1. low-density amorphous InGaZnO4 (4.75 g/cm³), O atom (bonded to 1 In, 1 Ga and 1 Zn; to 2 In, 1 Ga and 1 Zn without the defect; 1.90 Å from the defect) at interstitial H (charge -1; as a hydroxyl; nearest metals Ga at 2.3 Å, In at 2.6 Å, Zn at 3.0 Å, Ga at 3.1 Å and In at 3.1 Å): LAK on r2SCAN geometries (remark: such values missed their lab check; a learned potential made the glass; metals trap two of the electrons, and in HSE06 such forms are almost never as stable as charge +1) NQCC C_Q for ¹⁷O -3.48 MHz
2. amorphous SiO2 with 4.1 × 10¹⁴ Si-CH3 groups/cm², etch step (*O)3Si(CH3) + HF(g) + NH3(g) → (*O)2SiF(CH3) + *OH + NH3(g) (HF breaking the Si-O back bond, with NH3 as the proton's relay), surface Si with pre-reaction bonds to O of 1.62, 1.64 and 1.67 Å and to C of 1.85 Å, of which the 1.62 Å one breaks, lateral cell area 1.45 nm²: RPBE//r2SCAN+rVV10 (remark: not checked against measurements; may include the release of crowding strain; one patch of a glass that a learned potential made; one site of one small amorphous model) E_rxn (non-interacting products minus non-interacting reactants) -0.02 eV, final-state energy relative to the separated reactants (products still adsorbed) -0.13 eV
3. reaction Hf(N(CH3)2)4* → Hf(CH3NCH2)(N(CH3)2)3* + H* on Hf/N-terminated HfN(100): harmonic transition-state theory on optB88-vdW//rev-vdW-DF2 (remark: the same calculation in rev-vdW-DF2 missed its lab check on barriers; the program warned about an electronic state; the barrier may be too low, as DFT didn't follow the whole path) log10(k1/s⁻¹), forward step, T = 200 °C 9.3, log10(k1/s⁻¹), forward step, T = 300 °C 9.8, log10(k1/s⁻¹), forward step, T = 400 °C 10.2, log10 of the reverse rate constant in s⁻¹ at 300 °C, per site at unit coverages 1.9, log10 of the probability of reaction per surface impingement from the gas at 300 °C 0.0
4. baddeleyite-type HfO2, W_i, charge +1, spin 1/2, about C1 symmetry, nucleus: Hf with 7 O at 2.04 to 2.26 Å, 4.94 Å from the atom with the most spin: DD-PBE0 on HSE06 geometries (remark: hardly checked against measurements for such a metal; the isotropic part lacks core polarization) isotropic hyperfine coupling constant of ¹⁷⁷Hf 18.6 MHz, dipolar ¹⁷⁷Hf hyperfine coupling constant T (A∥ = a_iso + 2T) 1.03 MHz
5. TiN(111) with a full layer of O in place of the next N layer, with adsorbed GeH4, adsorbed without dissociation, 1.08/nm²: r2SCAN+rVV10 (remark: an idealized termination) minimum non-bonding separation of adsorbate Ge from surface O 3.14 angstrom, largest Ge-H bond length change upon adsorption 0.003 angstrom
6. the reaction RuO(cymene)* → Ru(cymene)* + O* on Ru(0001), cymene: p-cymene: RPBE//rev-vdW-DF2 ETS − EIS, with the adsorbed reactant as initial state 0.14 eV
7. amorphous Al2O3 with 7.2 OH per nm², reaction O-H* + Mo(NtBu)2(NMe2)2 → O-Mo(NtBu)2(NMe2)* + HNMe2 (Mo(NtBu)2(NMe2)2 = bis(tert-butylimido)bis(dimethylamido)molybdenum) at a full inhibitor layer of acetylacetone (enol) (bound by Hacac + OH* → C5H7O2* + H2O; 3.6 per nm²), less one molecule per cell,, 1.11 nm² cell: r2SCAN+rVV10 (remark: not checked against measurements; one patch of a glass that a learned potential made; the slab has a lower form) energy of the adsorbed products relative to the separated reactants 0.37 eV, reaction energy to the fully separated products, referenced to the separated reactants 0.51 eV
8. amorphous In-Ga-Zn-O (In:Ga:Zn = 1:3:2), Zn atom (bonded to 4 O; 3.31 Å from the defect) at an O vacancy holding two H (charge 0; as two H on metals; the missing O was bonded to 2 Ga and 1 Zn; nearest metals Ga at 1.9 Å, Ga at 2.0 Å, Zn at 2.2 Å, Ga at 3.1 Å and Ga at 3.2 Å): DFT-r2SCAN (remark: such values missed their lab check; a learned potential made the glass) ⁶⁷Zn quadrupolar coupling constant C_Q -17.8 MHz, asymmetry ηQ of the quadrupole coupling tensor 0.31
9. Si dangling bond (backed by three N) with added H near the interface of SiO2 on Si3N4 (model 2), 2.3 Å from interface 1 on the amorphous Si3N4 side: HISS (remark: one site in one model; a lower structure may be missing; not checked against measurements) binding energy Eb referenced to an isolated H atom, positive for a bound state, with the defect charge unchanged at 0 4.13 eV, binding energy with respect to atomic H (positive = exothermic binding) at EF = EV of amorphous Si3N4 2.31 eV, E_bind of H (isolated-atom reference, positive = stable against loss of the atom), EF at mid-gap of amorphous Si3N4 4.13 eV, binding energy Eb referenced to an isolated H atom, positive for a bound state, for the Fermi level at the conduction band minimum of amorphous Si3N4 2.19 eV
10. Co at the fcc Cu Σ13(431)[-111] STGB, on Cu sites, solute coverage 1.02 atoms/nm²: r2SCAN + Landauer transport (remark: this method missed its lab check on pure metals' clean boundaries; the functionals differ widely on the added resistance; what a magnetic solute adds depends strongly on the functional; may not be converged) ΔγGB (specific resistance change from the clean GB) 0.020 fΩ m², Sharvin-corrected specific resistance 0.162 fΩ m², electron reflection coefficient R (mean) 15.8 %, G/A (Landauer) 0.9742 ×10¹⁵ S/m²
11. amorphous In-Ga-Zn-O (In:Ga:Zn = 4:1:1), O atom (bonded to 4 In; 3.23 Å from the defect) at interstitial H (charge -1; as a hydroxyl; nearest metals In at 2.4 Å, Zn at 2.5 Å, In at 2.5 Å, In at 2.8 Å and In at 2.9 Å): DFT-r2SCAN (remark: not checked against measurements; a learned potential made the glass; metals trap two of the electrons, and in HSE06 such forms are almost never as stable as charge +1; includes a lasting rearrangement of the glass; without the cell's charged background, about 0.2 eV higher per unit of positive charge; with the core hole its sign may differ) initial-state O 1s binding energy relative to the average for oxygen in the defect-free film -0.23 eV, initial-state O 1s core-level shift (CLS) from the same atom's binding energy in the pristine structure -0.31 eV
12. cyclo[CH2CH2CH2CH2CHCH] adsorbed on Si-terminated C49-TiSi2(021) (axes a < c < b): detailed balance with unit sticking on optB88-vdW//rev-vdW-DF2 (remark: the same calculation in rev-vdW-DF2 missed its lab check on binding energies) lg(k_des/s⁻¹) at T = 200 °C 6.0, lg(k_des/s⁻¹) at T = 300 °C 8.0, lg(k_des/s⁻¹) at T = 400 °C 9.5
13. the reaction Mo(CH2CHCH2)(CO)2* → Mo(CO)2* + CH2CHCH2* on Mo(110): rev-vdW-DF2 (remark: the barrier may be too low, as DFT didn't follow the whole path) dTS(Mo-C), breaking bond 3.71 angstrom, magnitude of the TS imaginary frequency with the slab atoms held fixed 93 cm^-1, Bader charge on the adsorbate in the transition state (net) -2.77 e, zero-point energy contribution to the forward activation barrier -0.03 eV
14. gas-phase dissociative ionization e⁻ + InMe2(OiPr) → InMe2 + OiPr⁺ (rearranged) + 2 e⁻: r2SCAN-D4//ωB97X-D3(BJ) (remark: not checked against measurements) minimum energy thermochemically required for the reaction at 0 K 8.93 eV
15. amorphous Si3N4 with 4.3 NH2 and 4.3 NH per nm², O atom (bonded to C and Hf; accepting an H bond from N; one of 3 alike) of intact adsorbed Hf(OMe)4, coverage 0.86 per nm²: r2SCAN ΔSCF on r2SCAN+rVV10 geometries (remark: its lab check passed, but had no case like this; one small patch, and a learned potential made the glass; the surface is metastable, as it has a lower form) O 1s core-electron binding energy (CEBE) from the adsorbate-free substrate's vacuum level on a scale anchored to one measured line 535.49 eV
16. Si(111):H with one H on every top-layer Si atom, after uptake of 2.6 HCl per nm², reaction HCl(g) → HCl(surface, split or whole), 1.15 nm² supercell: (RPA+rSE)@PBEsol//r2SCAN+rVV10 (remark: r2SCAN+rVV10 missed its lab check on metals; a rebuilt layer, which a real surface needn't reach) mean ΔE_rxn from zero up to this coverage -0.62 eV
17. α-GeSe (Pnma), Si on Ge's site, with the pure elements as reservoirs: DFT-HSE06 (remark: not checked against measurements) energy of defect formation with the Fermi level at the gap centre 0.45 eV, q minimizing the formation energy E_f(q) at EF = Eg/2 above the VBM 0.00 e, formation energy in the 0 charge state with the Fermi level at the valence band maximum 0.45 eV
18. gas-phase ion-pair formation e⁻ + GaF3(SMe2) → GaF2(SMe2)⁺ + F⁻ + e⁻: ωB97M-V//ωB97X-D3(BJ) (remark: not checked against measurements) minimum energy thermochemically required for the reaction at 0 K 9.01 eV
19. pristine monoclinic ZrO2(-111), surface Zr atom (bonded to 6 O, and to N of the adsorbate; 0.9 Å below the adsorbate-free surface's top heavy atom; one of 3 alike) beside reacted Zr(NMe2)4 (split into C6H18N3Zr (on O and Zr) and C2H6N (on Zr)), surface coverage 0.75 nm⁻²: r2SCAN ΔSCF on r2SCAN+rVV10 geometries (remark: its lab check passed, but had no case like this; its calibration, in a metal, may not carry over; other products may be lower; less sure for a transition metal in a compound) Zr 3d5/2 core-electron binding energy (CEBE) from the adsorbate-free substrate's vacuum level on a scale anchored to one measured line 186.56 eV
20. isolated neutral Ar–Ca atom pair, lowest state found, E(AB) − E(A) − E(B): scalar-relativistic MP2 (remark: not checked against measurements) interaction energy at a separation of 0.5 Å 835.9 eV, interaction energy at a separation of 0.6 Å 512.3 eV, interaction energy at a separation of 0.7 Å 334.9 eV, interaction energy at a separation of 0.8 Å 215.8 eV, interaction energy at a separation of 0.9 Å 139.3 eV, interaction energy at a separation of 1 Å 93.74 eV
21. zinc-blende GaAs, N_As–v_Ga center, charge -1, spin 1, about Cs symmetry, nucleus: As with 4 Ga at 2.45 to 2.49 Å, 4.09 Å from the atom with the most spin, mean of 2 alike: DFT-HSE06 (remark: the isotropic part lacks core polarization; in a test radical the isotropic part was over 25% off the all-electron value) ⁷⁵As isotropic hyperfine coupling constant a_iso 15.5 MHz, ⁷⁵As anisotropic HFCC (A∥ − A_iso)/2 7.87 MHz
22. bond scission of adsorbed CH3N(C)CH2 that gives CH3N(C)CH* and H* on cobalt (0001): harmonic transition-state theory on r2SCAN+rVV10//rev-vdW-DF2 (remark: the same calculation in rev-vdW-DF2 missed its lab check on barriers) log10(k1/s⁻¹), forward step, T = 200 °C 9.7, log10(k1/s⁻¹), forward step, T = 300 °C 10.3, log10(k1/s⁻¹), forward step, T = 400 °C 10.8, log10 of the reverse rate constant in s⁻¹ at 300 °C, per site at unit coverages 8.1
23. clean Si(001)-(2×1) with one top-layer As neighbour that is not bonded to the reaction site, at the nearest like site, reaction SiH2Cl2(g) → SiHCl2* + H* (dissociative adsorption) at the two atoms of one dimer (bare Si and bare Si), 2.36 nm² supercell: r2SCAN+rVV10 (remark: this method missed its lab check on barriers) activation barrier from the adsorbed state 0.17 eV, apparent activation energy (TS relative to the separated reactants) -0.22 eV, Ea,rev 2.21 eV, ΔE‡_overall, largest rise from any state to a subsequent one 0.17 eV